formula & space group & case & functional & remark & result & expt. \\
\hline
Y$_{12}$O$_{12}$C$_4$N$_8$TeSe & P2/m, No. 10 & - & r2SCAN & - & formation energy -2.62 eV/atom & - \\
Hf$_{15}$N$_{16}$ & Im$\bar{3}$m, No. 229 & - & r2SCAN & - & shear modulus of elasticity 173 GPa; modulus of elasticity in tension 427 GPa & - \\
Al$_{12}$Cd$_4$BaSe$_9$S$_{12}$ & Fmm2, No. 42 & - & r2SCAN+rVV10 & - & total magnetic moment per atom 0.00 μ_B/atom & - \\
PdK$_2$Te$_2$ & Immm, No. 71 & - & r2SCAN & - & ε$_∞$ (r2SCAN) 7.06 & - \\
(0001)-oriented Hf$_6$YN$_9$ surface & R$\bar{3}$, No. 148 & - & PBEsol & may be polar & surface energy γ 1.89 J/m² & - \\
(001)-oriented Ta$_2$BaCsO$_6$F surface & P4/mmm, No. 123 & - & r2SCAN & - & VBM depth below vacuum 4.02 eV & - \\
dibarium trisilicate (Ba$_2$Si$_3$O$_8$) & P2$_1$/c, No. 14 & fluorine atom occupying an oxygen lattice site & the study of a defect in HSE06 (on r2SCAN's structures) & - & HSE06 dopant donor ionization energy E$_C$ − E$_D$ 1.28 eV; HSE06 acceptor ionisation energy of the defect, measured from the top of the valence band 5.02 eV; depth of the deepest CTL from the closest band edge (HSE06 hybrid functional) 1.28 eV & - \\
AlNiTa & F$\bar{4}$3m, No. 216 & neutral nickel-site vacancy & r2SCAN & - & ΔM$_{tot}$ per vacancy 0.00 μB & - \\
Pt$_2$Ba$_2$O$_5$ & P2$_1$/m, No. 11 & - & r2SCAN+U & - & formation energy -1.72 eV/atom & - \\
Cu$_2$ZrAs$_2$ & P6$_3$/mmc, No. 194 & - & r2SCAN+rVV10 & - & average volume per atom 17.0 Å^3/atom & - \\
zinc metaborate & I$\bar{4}$2d, #122 & - & r2SCAN & - & total magnetic moment per atom 0.00 μ_B/atom & - \\
Sn$_7$HgPt$_4$ & P$\bar{4}$3m, No. 215 & - & r2SCAN & - & formation energy -0.41 eV/atom & - \\
IrReSi$_2$ & P2$_1$, No. 4 & - & r2SCAN & - & shear modulus of elasticity 80 GPa; modulus of elasticity in tension 213 GPa & - \\
(001)-oriented In$_4$Mg$_3$ surface & I4/mmm, No. 139 & slab: large & r2SCAN & - & r²SCAN adsorption energy of Cl -0.86 eV & - \\
AlCuP$_4$ & P2$_1$/c, No. 14 & - & r2SCAN & - & formation energy -0.29 eV/atom & - \\
Nb6Si2O11 & R-3m & - & r2SCAN & - & incompressibility 145 GPa & - \\
CdPtNb$_6$ & Pm$\bar{3}$, No. 200 & - & r2SCAN & - & density ρ 10.08 g/cm3; decomposition energy (negative if stable) 91 meV per atom; atomisation energy per atom 5.83 eV/atom; DOS at the Fermi level 1.26 per eV per atom & - \\
Ga$_{12}$Ba$_{32}$O & P1, No. 1 & - & r2SCAN & - & density ρ 4.51 g/cm3; decomposition energy (negative if stable) 15 meV per atom; atomisation energy per atom 2.65 eV/atom; DOS at the Fermi level 0.55 per eV per atom & - \\
Cu4TeS & C2221 & - & HSE06 & - & calculated smallest direct band-gap energy E$_g$,dir 1.35 eV & - \\
(10$\bar{1}$0)-oriented w-aluminium nitride surface & - & - & r2SCAN+rVV10 & - & VBM depth below vacuum 5.83 eV & AlN (P63mc): ionisation energy = 9.5 eV (air-exposed epitaxial film, unchanged after sputter and anneal, synchrotron ARUPS) \\
Bi$_2$ZnPtCs$_2$ & P$\bar{4}$m2, No. 115 & - & r2SCAN+rVV10 & - & density ρ 7.55 g/cm3; decomposition energy (negative if stable) 295 meV per atom; atomisation energy per atom 2.69 eV/atom; DOS at the Fermi level 0.55 per eV per atom & - \\
CsGeOF & Pna21 & - & HSEsol & - & average volume per atom 24.9 Å^3/atom & - \\
La6SnTe7 & P-1 & - & r2SCAN+rVV10 & - & formation energy -1.68 eV/atom & - \\
CaTiB$_2$O$_6$ & R$\bar{3}$, No. 148 & - & r2SCAN & - & total magnetic moment per atom 0.00 μ_B/atom & - \\